Calculated properties

NaSc2HfO2N2 (space group R-3m) was studied in r²SCAN+rVV10, where its modulus of rigidity equals 116 GPa and its elastic modulus (E) equals 281 GPa.
ZnMnMo3O8 (space group P63mc) was studied in r²SCAN+U, where its volumetric mass density equals 6.08 g/cm³ and its decomposition energy ΔE_d (compound minus competing phases) equals 99 meV atom⁻¹.
Cs2CdSnSe4 (space group C2/c) was studied in HSE, where its calculated energy gap equals 1.97 eV.
TiSnF6 (space group R-3) was studied in r²SCAN, where its average volume per atom equals 15.8 Å³/atom.
Zn2NiO4 (space group P4122) (temperature: 300) was studied in r²SCAN+U, where its c-axis lattice thermal conductivity at room temperature from the Boltzmann transport equation with r2SCAN+U equals 15.74 W/m·K.
CuSi2N3 (space group Cmc21) was studied in r²SCAN, where its modulus of rigidity equals 103 GPa and its elastic modulus (E) equals 250 GPa.
ordered Mg0.5Hg0.5SnAs2 (space group I-4) was studied in r²SCAN+rVV10, where its magnetic moment per atom equals 0.00 μB per atom.
Within r²SCAN+rVV10, the (0001) face of LuZn2AuTe4 (space group R3m) (remark: may be polar) is found to have a surface energy per unit area of 0.46 J/m².